Calculated properties

Q: What does DFT (PBEsol) give for Y₂TaNbO₈ [C2, no. 5] ((010) biaxial strain, ε = -2.4%)?
A: The d_max from Y to its first coordination shell is 2.439 Å and the (010) out-of-plane strain is 2.016 %.

Q: What does DFT (PBEsol) give for fergusonite yttrium niobate [C2/c, no. 15] (+0.75% [001] uniaxial strain)?
A: The d_max from Y to its first coordination shell is 2.394 Å and the mean strain normal to the load axis is -0.221 %.

Q: What does DFT (PBEsol) give for M'-yttrium tantalate [P2/c, no. 13] (+1% [001] uniaxial strain)?
A: The d_max from Y to its first coordination shell is 2.484 Å and the mean strain normal to the load axis is -0.308 %.